First-principles data

monoclinic lanthanum dioxycarbonate (La2O2(CO3)) (Cm, #8) / r²SCAN+rVV10 / D_calc 5.49 g/cm3 / signed distance to the hull of all other phases (positive above) 51 meV per atom / atomization energy per atom 6.84 eV atom⁻¹
trigonal CaBiBr2 (P-3m1, #164) / r²SCAN+rVV10 / D_calc 4.99 g/cm3 / signed distance to the hull of all other phases (positive above) 19 meV per atom / atomization energy per atom 3.63 eV atom⁻¹
Ba2Bi2Se2S3 (Amm2) / r²SCAN+rVV10 / D_calc 5.90 g/cm3 / signed distance to the hull of all other phases (positive above) 86 meV per atom / atomization energy per atom 3.97 eV atom⁻¹
orthorhombic V5Be2B4 (Immm, #71), NSP calculation / r²SCAN / D_calc 5.13 g/cm3 / atomization energy per atom 5.68 eV atom⁻¹ / electronic density of states at the Fermi level N(EF) 0.472 per eV per atom